[r²SCAN with spin–orbit coupling] CsReF₈ in P4/nmm, holes (remark: The holes are so heavy that they may hop rather than move in bands, which the calculation assumes): (PF/τ)_max (300 K) = 2.2 ×10¹⁰ W/(m K² s), (PF/τ)_max (600 K) = 1.3 ×10¹⁰ W/(m K² s), (PF/τ)_max (900 K) = 1.0 ×10¹⁰ W/(m K² s)
[r²SCAN+U] LaMoO₄ in C2/c, calculated at 300 K: heat-carrier mean free path (median) = 15 nm, median group velocity of heat-carrying phonons = 2.9 km s⁻¹, median lifetime of the phonons responsible for heat conduction = 4.4 ps